[r²SCAN] Mg2Si2As3P (C2, monoclinic): rms vibrational amplitude of Mg in the a direction at 298 K = 0.120 Å, rms displacement of Mg along the b axis at 298 K = 0.106 Å, square root of the c-axis mean-square displacement (MSD) of Mg at 298 K = 0.105 Å, rms vibrational amplitude of Si in the a direction at 298 K = 0.085 Å, rms displacement of Si along the b axis at 298 K = 0.087 Å, square root of the c-axis mean-square displacement (MSD) of Si at 298 K = 0.087 Å
[r²SCAN + SOC] CrNi3Sb4 (P-3m1, trigonal): m_orb(Cr) for M ∥ c = -0.012 μ_B, m_orb(Cr) for M ∥ a = -0.005 μ_B